Calculated properties

Task: estimate the r2SCAN result for a substitutionally disordered alloy of Hf0.75Mo0.25O2 in P21/c, No. 14.
Answer: volume 11.3 Å³ per atom